When aluminium oxide (Al2O3) in Pbcn, No. 60 (at 300 K) is calculated with r2SCAN, the lattice contribution to the thermal conductivity parallel to a is 20 W/(m K), the lattice thermal conductivity along the b axis is 23 W/(m K) and the c-axis lattice thermal conductivity is 20 W/(m K). In the lab, Al2O3 (corundum, R-3c) shows a thermal conductivity of 0.3 W/(cm K) (in the basal plane, 298 K). In the lab, Al2O3 (sapphire, R-3c) shows a thermal conductivity of 35.1 W/(m K) (single crystal, along c, 300 K).
When Mg2SeS in P-4m2 (at 300 K) is calculated with r2SCAN, the lattice contribution to the thermal conductivity parallel to a is 22 W/(m K), the lattice thermal conductivity along the b axis is 22 W/(m K) and the c-axis lattice thermal conductivity is 17 W/(m K).
We ran r2SCAN on Hf7ZrO16 in P1, No. 1 (at 300 K) and found that its lattice contribution to the thermal conductivity parallel to a is 9.4 W/(m K), its lattice thermal conductivity along the b axis is 9.2 W/(m K) and its c-axis lattice thermal conductivity is 8.3 W/(m K).
When Sr2Ga2SiO7 in P21, No. 4 (at 600 K) is calculated with r2SCAN, the lattice thermal conductivity is 1.5 W/(m K), the monoisotopic lattice thermal conductivity is 1.5 W/(m K), the κ_ph with boundary scattering for 100 nm grains is 1.3 W/(m K), the thermal diffusivity of the lattice is 0.56 mm²/s, the isochoric heat capacity per unit volume is 2.67 MJ/(m³ K) and the anharmonic phonon line width in % of frequency (heat-capacity-weighted average) is 5.6.